Calculated properties

[r2SCAN on HSE06 geometries] h-BN [P63/mmc], substitutional carbon impurity at the boron site (C_{B}), at the measured lattice, charge 0, spin 1/2, about C3v symmetry, nucleus: B with 3 N at 1.44 to 1.45 Å, 2.49 Å from the atom with the most spin, mean of 6 alike: e²qQ/h for ¹¹B = 3.48 MHz, integrated spin magnetization in the atom's Voronoi volume = 0.034 electrons